Calculated properties

the reaction Rh(C2H4)2(acac)* → Rh(C2H4)(acac)* + C2H4* on Rh(211) precovered with 7.9 O per nm² (1.78 nm² cell, acac: acetylacetonate) was studied in r2SCAN+rVV10//rev-vdW-DF2 (remark: the same calculation in rev-vdW-DF2 missed its lab check on clean surfaces' barriers; the surface itself rearranges; DFT didn't follow the whole path; the slab's lower magnetic state isn't used; it binds differently on the clean surface), where its ΔΔE_TS (covered − clean, each vs. gas phase) equals 1.92 eV. the surface reaction CH<sub>3</sub>CH<sub>2</sub>OH_ads → CH<sub>3</sub>CHOH_ads + H_ads on Ir(111) with 2.9 × 10¹⁴ cm⁻² of preadsorbed CH<sub>2</sub>CHCH<sub>2</sub> (1.03 nm² surface supercell) was studied in RPBE//rev-vdW-DF2 (remark: it binds differently on the clean surface), where its ΔΔE_TS (covered − clean, each vs. gas phase) equals 1.08 eV. the reaction HCOOH* → HCOO* + H* on Mo(110) precovered with 4.5 N(CH3)2 per nm² (1.12 nm² cell) was studied in r2SCAN+rVV10//rev-vdW-DF2 (remark: the same calculation in rev-vdW-DF2 missed its lab check on clean surfaces' barriers; the barrier may be too high, as the path starts above the reactants' lowest state; the layer rearranges into a higher form than its reference, and a lower one may exist), where its ΔΔE_TS (covered − clean, each vs. gas phase) equals 0.64 eV. Within optB88-vdW//rev-vdW-DF2, the reaction Si3H8* → SiH3SiH2* + SiH3* on Ru/Si-terminated CsCl-type RuSi(110) precovered with 6.2 CO per nm² (0.97 nm² surface supercell) (remark: the same calculation in rev-vdW-DF2 missed its lab check on clean surfaces' barriers; the barrier may be too high, as the path starts above the reactants' lowest state; the saddle has no imaginary mode on a rigid slab; the surface itself rearranges; the clean surface was searched harder than the layer) is found to have a ΔΔE_TS (covered − clean, each vs. gas phase) of 2.33 eV. Within RPBE//rev-vdW-DF2, the reaction H2* + Cl* → HCl* + H* on Al-terminated RuAl(100) precovered with 5.6 Cl per nm² (1.07 nm² cell) (remark: the search may have missed a lower arrangement of the layer; it binds differently on the clean surface; the clean surface's value is doubtful) is found to have a ΔΔE_TS (covered − clean, each vs. gas phase) of 0.39 eV. (CH3)2NNH2* → N(CH3)2* + NH2* on ruthenium(0001) with a preadsorbed chd layer of 1.9 molecules per nm² (1.59 nm² cell, chd: 1,3-cyclohexadiene) was studied in RPBE//rev-vdW-DF2 (remark: the clean surface's cell may differ in width), where its ΔΔE_TS (covered − clean, each vs. gas phase) equals 0.65 eV. Within optB88-vdW//rev-vdW-DF2, the splitting of SiH<sub>3</sub>CH<sub>3</sub>* into CH<sub>3</sub>* and SiH<sub>3</sub>* on the silicon-terminated (110) face of Mo<sub>3</sub>Si already carrying 5.9 adsorbed iodine atoms per square nanometer (1.35 nm² surface supercell) (remark: the same calculation in rev-vdW-DF2 missed its lab check on clean surfaces' barriers; the layer rearranges into a higher form than its reference, and a lower one may exist; it binds differently on the clean surface) is found to have a ΔΔE_TS (covered − clean, each vs. gas phase) of 1.85 eV. the reaction SiHCl3* → SiHCl2* + Cl* on Si-terminated NiSi2(111) precovered with 8.7 Cl per nm² (1.15 nm² cell) was studied in r2SCAN+rVV10//rev-vdW-DF2 (remark: the same calculation in rev-vdW-DF2 missed its lab check on clean surfaces' barriers; the barrier may be too high, as the path starts above the reactants' lowest state; the surface itself rearranges; the layer rearranges into a higher form than its reference, and a lower one may exist; it binds differently on the clean surface), where its ΔΔE_TS (covered − clean, each vs. gas phase) equals 2.59 eV. the reaction Ni(acac)2* → Ni(acac)* + acac* on Al/Ni-terminated NiAl(110) precovered with 7.3 CH3 per nm² (1.64 nm² cell, acac: acetylacetonate) was studied in optB88-vdW//rev-vdW-DF2 (remark: the same calculation in rev-vdW-DF2 missed its lab check on clean surfaces' barriers; the layer rearranges into a higher form than its reference, and a lower one may exist; getting through the layer probably has a higher barrier; DFT didn't follow the whole path; it binds differently on the clean surface; the clean surface's value is doubtful), where its ΔΔE_TS (covered − clean, each vs. gas phase) equals 0.96 eV. Within optB88-vdW//rev-vdW-DF2, the reaction Ti(N(CH3)2)2Cl2* → Ti(N(CH3)2)2Cl* + Cl* on Al-terminated γ-TiAl(110) precovered with 7.3 CH3 per nm² (1.37 nm² surface supercell) (remark: the same calculation in rev-vdW-DF2 missed its lab check on clean surfaces' barriers; the barrier may be far too high, as the path may not begin at the reactant's lowest pose; the surface itself rearranges; counts from the reactant's rearranged layer; it binds differently on the clean surface) is found to have a ΔΔE_TS (covered − clean, each vs. gas phase) of 2.00 eV. the SiH<sub>3</sub>SiH<sub>2</sub>SiH<sub>2</sub>–H bond-breaking step Si<sub>3</sub>H<sub>8</sub>* → SiH<sub>3</sub>SiH<sub>2</sub>SiH<sub>2</sub>* + H* on Si-terminated t-MoSi<sub>2</sub>(112) with 9.7 CO nm⁻² preadsorbed (1.24 nm² surface supercell) was studied in rev-vdW-DF2 (remark: this method missed its lab check on clean surfaces' barriers; the layer has a lower arrangement that the search missed; the surface itself rearranges; counts from the reactant's rearranged layer; the top may be too high, as its layer is in a higher form than the reactant's; may include a further rebuilding of the surface; it binds differently on the clean surface; the top lies below the separated reactants or products), where its ΔΔE_TS (covered − clean, each vs. gas phase) equals 0.47 eV. the reaction Al(C2H5)3* → Al(C2H5)2* + C2H5* on Al/Rh-terminated RhAl(110) precovered with 9.9 F per nm² (1.01 nm² cell) was studied in optB88-vdW//rev-vdW-DF2 (remark: the same calculation in rev-vdW-DF2 missed its lab check on clean surfaces' barriers; the layer has a lower arrangement that the search missed; the surface itself rearranges; counts from the reactant's rearranged layer; the top may be too high, as its layer is in a higher form than the reactant's; the search may have missed a lower arrangement of the layer; may include a further rebuilding of the surface; it binds differently on the clean surface), where its ΔΔE_TS (covered − clean, each vs. gas phase) equals -0.93 eV.